compound & method & remark & energy of Si in the substitutional position above its ground-state configuration there [eV] & excess energy of the Si_Rh–V_Rh defect complex over the most favorable Si state there [eV] & excess energy of interstitial or interstitialcy Si over the most favorable Si state there [eV] \\
\hline
grain boundary diffusion of Si along the Σ5 (310)[001] symmetric tilt grain boundary in fcc Rh & GGA-PBEsol & the same calculation in r2SCAN missed its lab check & 0.00 & 1.32 & 0.08 \\